Computed values

Compound & Symmetry & Case & Method & Remark & Result \\
\hline
AuInLi2 & F-43m & (110) top surface, current along [1-10], single crystal with fully diffuse surfaces & r²SCAN + a Boltzmann size-effect model & not checked against measurements; its bulk resistivity comes from a calculation that missed its lab check & thin-film resistivity at 295 K (5 nm thick) 16.4 μΩ cm; thin-film resistivity at 295 K (10 nm thick) 12.8 μΩ cm; thin-film resistivity at 295 K (20 nm thick) 10.8 μΩ cm \\
Hf2Si & I4/mcm & (101) top surface, current in that plane and perpendicular to [11-1], single crystal with fully diffuse surfaces & r²SCAN + a Boltzmann size-effect model & not checked against measurements; its bulk resistivity comes from a calculation that missed its lab check & thin-film resistivity at 295 K (5 nm thick) 67.0 μΩ cm; thin-film resistivity at 295 K (10 nm thick) 49.3 μΩ cm; thin-film resistivity at 295 K (20 nm thick) 39.7 μΩ cm \\
hexagonal close-packed Ru & - & averaged over orientations, single crystal with fully diffuse surfaces & PBEsol + a Boltzmann size-effect model & - & thin-film resistivity at 295 K (5 nm thick) 10.8 μΩ cm; thin-film resistivity at 295 K (10 nm thick) 8.44 μΩ cm; thin-film resistivity at 295 K (20 nm thick) 7.19 μΩ cm; thin-film resistivity at 295 K (50 nm thick) 6.44 μΩ cm \\
CaNNi & P4_2/mmc & (101) top surface, current along [010], single crystal with fully diffuse surfaces & r²SCAN + a Boltzmann size-effect model & not checked against measurements; its bulk resistivity comes from a calculation that missed its lab check & thin-film resistivity at 295 K (5 nm thick) 5.59 μΩ cm; thin-film resistivity at 295 K (10 nm thick) 4.16 μΩ cm; thin-film resistivity at 295 K (20 nm thick) 3.42 μΩ cm \\
CaF2-type CoSi2 & - & (111) top surface, current in that plane and perpendicular to [10-1], single crystal with fully diffuse surfaces & r²SCAN + a Boltzmann size-effect model & not checked against measurements; its bulk resistivity comes from a calculation that missed its lab check & thin-film resistivity at 295 K (5 nm thick) 19.0 μΩ cm; thin-film resistivity at 295 K (10 nm thick) 13.8 μΩ cm; thin-film resistivity at 295 K (20 nm thick) 11.1 μΩ cm \\
BPd2 & Pnnm & averaged over orientations, single crystal with fully diffuse surfaces & PBEsol + a Boltzmann size-effect model & not checked against measurements; its bulk resistivity comes from a calculation that missed its lab check & thin-film resistivity at 295 K (5 nm thick) 28.1 μΩ cm; thin-film resistivity at 295 K (10 nm thick) 20.8 μΩ cm; thin-film resistivity at 295 K (20 nm thick) 16.9 μΩ cm; thin-film resistivity at 295 K (50 nm thick) 14.6 μΩ cm \\
LiBi & P4/mmm & (111) top surface, current along [1-10], single crystal with fully diffuse surfaces & r²SCAN + a Boltzmann size-effect model & not checked against measurements; its bulk resistivity comes from a calculation that missed its lab check & thin-film resistivity at 295 K (5 nm thick) 24.5 μΩ cm; thin-film resistivity at 295 K (10 nm thick) 16.6 μΩ cm; thin-film resistivity at 295 K (20 nm thick) 12.8 μΩ cm \\
CaNi2P2 & I4/mmm & (111) top surface, current along [1-10], single crystal with fully diffuse surfaces & r²SCAN + a Boltzmann size-effect model & not checked against measurements; its bulk resistivity comes from a calculation that missed its lab check & thin-film resistivity at 295 K (5 nm thick) 31.2 μΩ cm; thin-film resistivity at 295 K (10 nm thick) 24.7 μΩ cm; thin-film resistivity at 295 K (20 nm thick) 21.2 μΩ cm \\